Computed values

With r2SCAN molecular dynamics, we obtain for one impact of a neutral 25 eV He atom on restructured a-Si3N4 with NH2 and NH (incident at 90° to the surface plane, undeflected path 1.12 Å from N and 0.41 Å from Si, respectively 4.2 and 5.2 Å beneath the highest host atom, depth positive below that atom, target temperature 0 K) (remark: the pseudopotentials make the closest collision's repulsion too low; one trajectory, not a mean; a learned potential made the glass) a projectile depth in the 54.3 fs snapshot of -1.18 Å.